We ran DFT (r2SCAN) on In₅Sn₃ (P4/mmm, No. 123) and found that its average DOS within approximately ±0.4 eV of the Fermi level is 0.448 states/eV per atom.
We ran HISS on the (100) surface of Mo4Cr3 (I4/mmm) (7.5 Å film) and found that its workfunction is 3.84 eV.
We ran BEEF-vdW on a neutral missing Pt atom (12-fold site) in Pt₅SnSb (P4/mmm, No. 123) (28-atom cell) and found that its average DOS within approximately ±0.4 eV of the Fermi level is 0.348 states/eV per atom.
When a neutral missing O atom in LaAg₂O₄ (C2/c, No. 15) (28-atom cell) is calculated with DFT (r2SCAN), the average DOS within approximately ±0.4 eV of the Fermi level is 0.350 states/eV per atom.
We ran DFT (PBEsol) on the SrScSn(100) surface (P4/nmm, No. 129) (4.8 Å film) and found that its average DOS within approximately ±0.2 eV of the Fermi level is 1.761 states/eV per atom.
We ran DFT (r2SCAN) on the InGa₄Sb₅(100) surface (I4̄, No. 82) (19.6 Å film) and found that its ionization potential is 4.74 eV.
We ran DFT (PBEsol) on Zr₃Co₂Cu (P4/mmm, No. 123) and found that its average DOS within approximately ±0.2 eV of the Fermi level is 0.989 states/eV per atom.
When Mg5ZnGa4 (P4/mmm) is calculated with hybrid DFT (HSE06), the average DOS within approximately ±0.4 eV of the Fermi level is 0.307 states/eV per atom.